{"formula": "silicon (Si)", "sg": "Fd3̄m", "case": "ordered B-for-Si substitution (1 per 32 Si sites), electrically neutral I4̄3m cell of Si₃₁B, tensile test along [111], fully relaxed apart from the imposed strain", "xc": "RPBE", "true tensile stress σ at ε = 15% [GPa]": 18.3, "true tensile stress σ at ε = 16.2% [GPa]": 18.8, "true tensile stress σ at ε = 16.9% [GPa]": 18.9}
{"formula": "tantalum (Ta)", "sg": "Im3̄m", "case": "uniaxial strain ⊥ (100), zero transverse strain", "xc": "RPBE", "remark": "the structure may change to another form before the highest stress; past the first instability in r2SCAN", "true tensile stress σ at ε = 69% [GPa]": 31.5}
{"formula": "aluminum nitride (AlN)", "sg": "P6₃mc", "case": "ordered Ga-for-Al substitution (1 per 6 Al sites), wurtzite-type, uncharged Al₅GaN₆ cell in space group P31m, [0001] tensile loading with all other stresses relaxed to zero", "xc": "RPBE", "true tensile stress σ at ε = 14.1% [GPa]": 33.6, "true tensile stress σ at ε = 15% [GPa]": 33.4, "true tensile stress σ at ε = 15.3% [GPa]": 33.2, "true tensile stress σ at ε = 17.5% [GPa]": 25.0}
{"formula": "copper (Cu)", "sg": "Fm3̄m", "case": "uniaxial strain ⊥ (110), zero transverse strain", "xc": "RPBE", "remark": "past the first instability in r2SCAN", "true tensile stress σ at ε = 45% [GPa]": 17.1, "true tensile stress σ at ε = 48% [GPa]": 17.1, "true tensile stress σ at ε = 51% [GPa]": 17.0, "true tensile stress σ at ε = 54% [GPa]": 16.9, "true tensile stress σ at ε = 57% [GPa]": 16.8}